First-principles data

[DFT-PBE] InAlSe3 (space group R-3c), at 4 GPa: relative change in volume ΔV/V_0 = -6.073 %
[DFT-PBEsol] Sr2TiZrO6 (space group P4/mmm), at 3 GPa: relative change in volume ΔV/V_0 = -1.660 %
[DFT-PBE] chalcopyrite CuGaSe2, at 4 GPa: relative change in volume ΔV/V_0 = -5.645 %
[rVV10] Ge2VBiS5 (space group P3m1), at 3 GPa: relative change in volume ΔV/V_0 = -5.210 %
[DFT-PBEsol] ZrWN2 (space group P4/mmm), at 3 GPa: relative change in volume ΔV/V_0 = -0.909 %
[DFT-r2SCAN] rutile-type CaBr2, at 1 GPa: relative change in volume ΔV/V_0 = -3.125 %
[DFT-PBEsol] Sr2RuNbO6 (space group P4/mmm), at 1.5 GPa: relative change in volume ΔV/V_0 = -0.768 %
[DFT-PBEsol] Pt2NiCuAl5 (space group P3m1), at 4.5 GPa: relative change in volume ΔV/V_0 = -3.175 %